| Formula | System | Functional | Remark | Result |
|---|---|---|---|---|
| adsorbate-free Ge(001)-(2×1) strained biaxially by −1.5% in the surface plane | reaction SiH3CH3(g) → SiH2CH3* + H* (dissociative adsorption) at the two atoms of one dimer (bare Ge and bare Ge), 2.48 nm² cell | RPBE//r²SCAN+rVV10 | r2SCAN+rVV10 missed its lab check on barriers | activation barrier (from the adsorbed state) 0.64 eV; transition-state energy (relative to the separated reactants) 0.84 eV; reverse barrier 1.57 eV; overall barrier (largest rise from any state to a later one) 0.84 eV |
| α-quartz SiO2(10-10) with 7.6 vicinal silanols per nm² | reaction O-H* + Si2Cl6 → O-Si(SiCl3)Cl2* + HCl (first ligand exchange; SiCl3 = trichlorosilyl), 1.31 nm² cell | RPBE//r²SCAN+rVV10 | r2SCAN+rVV10 missed its lab check on barriers | activation barrier (from the adsorbed state) 1.34 eV; transition-state energy (relative to the separated reactants) 1.87 eV; reverse barrier (from the adsorbed products) 0.61 eV; overall barrier (largest rise from any state to a later one, desorption included) 1.87 eV |
| clean Si(001)-2×1 | reaction SiHCl3(g) → SiCl3* + H* (dissociative adsorption) at facing atoms of two dimer rows (bare Si and bare Si), 2.36 nm² cell | RPBE//r²SCAN+rVV10 | r2SCAN+rVV10 missed its lab check on barriers; a bare dimer is flat rather than buckled in some state; a spin crossing wasn't calculated | activation barrier (from the adsorbed state) 1.14 eV; transition-state energy (relative to the separated reactants) 1.33 eV; reverse barrier 2.38 eV; overall barrier (largest rise from any state to a later one) 1.33 eV |